## amorphous In-Ga-Zn oxide (In:Ga:Zn = 4:1:1), O atom (bonded to 3 In at 2.04 to 2.11 Å), defect-free, quenched sample 4
HSE06 on r²SCAN geometries results
remark: such values missed their lab check; a learned potential made the glass
quadrupole coupling C_Q of ¹⁷O: 6.36 MHz

## α-cristobalite SiO2(101) with 4.9 single silanols per nm², reaction O-MoCl4* + Si2H6 → O-MoHCl3* + SiH2(SiH3)Cl (ligand swap with a co-reactant; following O-H* + MoCl5 → O-MoCl4* + HCl; the grafted Mo is bonded to one O of the surface), 1.63 nm² cell
HSE06-D3(BJ)//r²SCAN+rVV10 results
remark: not checked against measurements
activation barrier (from the adsorbed state): 0.66 eV
transition-state energy (relative to the separated reactants): 0.24 eV
reverse barrier (from the adsorbed products): 0.93 eV
overall barrier (largest rise from any state to a later one, desorption included): 0.70 eV

## low-density a-InGaZnO₄ model with ρ = 5.53 g·cm⁻³, O atom (neighbours Ga at 1.80 Å (which has 4 O), In at 2.09 Å (5 O), In at 2.23 Å (6 O); 2.73 Å from the defect) at an O vacancy holding two H (charge 0; as two H on metals; the missing O was bonded to 2 In and 1 Zn; nearest metals In at 2.0 Å, Zn at 2.1 Å, In at 2.1 Å, Zn at 3.6 Å and Zn at 3.6 Å)
HSE06 on r²SCAN geometries results
remark: such values missed their lab check; a learned potential made the glass
quadrupole coupling C_Q of ¹⁷O: 4.28 MHz
field-gradient asymmetry η: 0.67

## decomposition of surface-bound RuO₃ to surface-bound RuO₂ and O on Ru(0001) with 3.9 coadsorbed C atoms per nm², slab cell with a surface area of 1.02 nm²
optB88-vdW//rev-vdW-DF2 results
remark: the same calculation in rev-vdW-DF2 missed its lab check on clean surfaces' barriers; the layer rearranges into a higher form than its reference, and a lower one may exist; the search may have missed a lower arrangement of the layer
reverse activation barrier from the separately adsorbed products: 0.78 eV